Computed values

| Compound | Symmetry | System | Method | Remark | Result |
|---|---|---|---|---|---|
| HfZrC2 | P-6m2 | (11-20) surface, 6.7 Å film | PW91 | - | density of states within about 0.2 eV of the Fermi level 0.574 states/eV per atom |
| TiTaRu2(110) slab | P4/mmm, no. 123 | 6.5 Å thick layer | PBE | - | density of states within about 0.2 eV of the Fermi level 0.777 states/eV per atom |
| CoAuTl2Al2(11-20) slab | R-3m, no. 166 | 6.3 Å thick layer | PBE | - | density of states within about 0.2 eV of the Fermi level 0.688 states/eV per atom |
| NiZn | - | (110) film, slab thickness of about 12 Å | PBE | doubtful | density of states within about 0.2 eV of the Fermi level 0.409 states/eV per atom |
| C54 TiSi2 | Fddd | - | SCAN | - | density of states within about 0.2 eV of the Fermi level 0.345 states/eV per atom |
| rhombohedral Sb(0001) slab | R-3m, no. 166 | 14.7 Å thick layer | LDA | doubtful: the k-mesh, or the interpolation on it, may be too coarse | density of states within about 0.2 eV of the Fermi level 0.126 states/eV per atom |
| LiAl3 | - | (100) film, slab thickness of about 10 Å | PBE | - | density of states within about 0.2 eV of the Fermi level 0.397 states/eV per atom |
| PbBi | P2_1/m, no. 11 | - | PBEsol | - | density of states within about 0.2 eV of the Fermi level 0.512 states/eV per atom; mean Fermi velocity 8.690 10⁵ m/s |
| PbSiGe2(11-20) slab | P3m1, no. 156 | 8.5 Å thick layer | r²SCAN+SOC | - | density of states within about 0.2 eV of the Fermi level 0.345 states/eV per atom |
| CoAgCu(110) slab | I4mm, no. 107 | 9.2 Å thick layer | PW91 | - | density of states within about 0.2 eV of the Fermi level 0.903 states/eV per atom; spin polarisation near the Fermi level -71.24 %; largest spin moment on one atom 1.816 μB |
| ordered In0.5Ga0.5Se | P4/mmm, no. 123 | - | PBE | - | density of states within about 0.2 eV of the Fermi level 0.413 states/eV per atom; mean Fermi velocity 7.698 10⁵ m/s |
| CdSe | Fm-3m | - | RPBE | doubtful | density of states within about 0.2 eV of the Fermi level 0.138 states/eV per atom |